Calculated properties

C4LuP4Y (No. 83)
functional: PET-MAD-S 1.6 (machine-learned potential)
elastic stiffness constant C44: 31.51 GPa
Hill-averaged Poisson ratio: 0.292
longitudinal acoustic velocity (polycrystalline average): 4.982 km s⁻¹
transverse acoustic velocity vT in polycrystalline form: 2.701 km s⁻¹
elastic-constant Debye temperature TD: 357.6 K

CuO3Ta (No. 167)
functional: PBEsol
CBM effective mass: 0.57 mₑ

AlCuRh (No. 74), at 12 GPa
functional: PBE
cell volume per atom: 13.4 Å³/atom

ordered Hf0.5Ti0.5O2 (No. 8), +3% biaxial strain in the (010) plane
functional: r2SCAN
maximum distance from O to its first-shell neighbors: 2.421 Å
lattice strain perpendicular to the (010) planes: -2.303 %